DFT results

Calculations on Sc2Rh [I4/mcm] with r2SCAN meta-GGA yield a ρλ along the worst axis of 19.4 ×10⁻¹⁶ Ω m² and a current spin polarization of -14 %.
Calculations on Co2PdPtSi2 [P4mm] with r2SCAN meta-GGA yield a ρλ along the worst axis of 14.3 ×10⁻¹⁶ Ω m² and a current spin polarization of 7 %.